According to r²SCAN + SOC, electrons in InAlO3 (space group Pnma) has a thermopower at 600 K for a doping level of 1e+18 cm⁻³ of -430 uV/K, a thermopower at 600 K for a doping level of 1e+19 cm⁻³ of -238 uV/K and a thermopower at 600 K for a doping level of 1e+20 cm⁻³ of -85 uV/K.

According to r²SCAN, LiAsF6 (space group R-3) (at 300 K) has a frequency ω at which the normalized cumulative κ_L of 100 nm grains reaches 50% of 64 cm^-1 and a frequency ω at which the normalized cumulative κ_L of 100 nm grains reaches 90% of 244 cm^-1.

At the HSE06 + SOC level, electrons in copper gallium sulfide (space group Pmn21) shows a thermopower at 600 K for a doping level of 1e+18 cm⁻³ of -369 uV/K, a thermopower at 600 K for a doping level of 1e+19 cm⁻³ of -185 uV/K and a thermopower at 600 K for a doping level of 1e+20 cm⁻³ of -67 uV/K.

At the r²SCAN level, La2Si3O9 (space group C2/m) shows an electron–LO-phonon coupling constant α_e of 11.0, a hole polaron coupling constant (Froehlich alpha) of 10.2 and an average LO phonon energy of 51 meV.